{"formula": "CuNbTe2 (10-2) surface", "sg": "P2_1/m", "case": "outermost layer Te (out of CuTe), subsurface Cu (out of CuTe) and Nb", "xc": "r²SCAN", "surface energy σ [J/m2]": 0.4}
{"formula": "NaCl-type cadmium sulfide", "case": "vacant sulfur site, growth conditions most conducive to defect formation", "xc": "r2SCAN with HSE06 band edges", "remark": "further charges may be stable", "formation energy in the +2 charge state with the Fermi level at the valence band maximum [eV]": -1.69, "formation energy in the +1 charge state with the Fermi level at the valence band maximum [eV]": -0.46, "formation energy in the 0 charge state with the Fermi level at the valence band maximum [eV]": 0.77}
{"formula": "SrMg2O3", "sg": "Immm", "case": "(001) surface, ending in SrO over Mg, from the bulk band edges", "xc": "HSE06", "electron affinity [eV]": -0.3}
{"formula": "RbCu2VS4", "sg": "Ama2", "case": "manganese-on-copper substitution, 4b site (0.25, 0.4, 0.25)", "xc": "r2SCAN with HSE06 band edges", "number of unpaired electrons in the +1 charge state": 5, "number of unpaired electrons in the 0 charge state": 4, "number of unpaired electrons in the -1 charge state": 3}
{"formula": "monoclinic HfO2", "sg": "P21/c", "case": "N on O's site next to N on O's site", "xc": "HSE06", "pair binding energy (Fermi energy at mid-gap, positive = bound) [eV]": -0.24, "pair binding energy (Fermi energy at the conduction band edge, positive = bound) [eV]": -0.24, "pair binding energy (neutral defects, positive = bound) [eV]": 1.48}
{"formula": "wurtzite beryllium oxide", "case": "vacant oxygen site neighboring a hydrogen interstitial", "xc": "r²SCAN", "pair binding energy (Va_{O}^{••} + H_{i}^{•} → (Va_{O}–H_{i})^{•••}, positive = bound) [eV]": -1.14, "pair binding energy (Va_{O}^{×} + H_{i}′ → (Va_{O}–H_{i})′, positive = bound) [eV]": 0.77, "pair binding energy (Va_{O}′′ + H_{i}′ → (Va_{O}–H_{i})′′′, positive = bound) [eV]": 0.78}
{"formula": "BaPtAl", "sg": "P4/nmm", "xc": "r2SCAN+rVV10", "density of states at the Fermi level with spin-orbit coupling [per eV per atom]": 0.62}
{"formula": "CeZn3 (101) surface", "sg": "Pnma", "case": "outermost layer Zn, subsurface Ce", "xc": "r²SCAN", "directionally averaged tensile surface stress [N/m]": 0.6}
{"formula": "Ba2TiSi2O8", "sg": "P4bm", "case": "aluminum-on-silicon substitution", "xc": "HSE06", "charge-state transition level (+/-) referenced to the VBM [eV]": 1.23, "charge-state transition level (+/-) under the CBM [eV]": 4.62}
{"formula": "cubic diamond (carbon)", "case": "substitutional tin impurity neighboring a substitutional tin impurity", "xc": "HSE06", "remark": "Sn_C–Sn_C(-2) may not be converged", "pair binding energy (Sn_{C}^{×} + Sn_{C}^{×} + 2 e⁻ → (Sn_{C}–Sn_{C})′′, positive = bound) [eV]": -3.04}
{"formula": "TbCoC2 (111) surface", "sg": "Amm2", "case": "outermost layer C, subsurface C and Tb", "xc": "r²SCAN", "WF [eV]": 3.8}
{"formula": "Sr2CrMoO6 (001) surface", "sg": "C2/m", "case": "outermost layer half a layer of Cr, subsurface O", "xc": "r2SCAN+U", "calculated surface bandgap Eg [eV]": 0.78}
{"formula": "Mg2Cd3Se5 (100) surface", "sg": "I-4m2", "case": "outermost layer Mg2Cd3Se5, subsurface Mg2Cd3Se5", "xc": "r2SCAN+rVV10", "directionally averaged tensile surface stress [N/m]": 0.2}
{"formula": "Ba5Nb2O10 (010) surface", "sg": "Cmc2_1", "case": "outermost layer half a layer of Ba, subsurface half a layer of Ba and O, from the bulk band edges", "xc": "HSE06", "electron affinity [eV]": 0.7}
{"formula": "Ir2S3 (iridium(III) sulfide)", "sg": "Pbcn", "case": "(010) surface, outermost layer S, subsurface 2 S, from the bulk band edges", "xc": "r²SCAN", "ionization potential (IP) [eV]": 5.9}
{"formula": "BiRhSe", "sg": "P2_13", "case": "fluorine-on-selenium substitution", "xc": "r2SCAN with HSE06 band edges", "remark": "further charges may be stable", "charge-state transition level (+/0) referenced to the VBM [eV]": 0.68, "charge-state transition level (+/0) under the CBM [eV]": 0.02}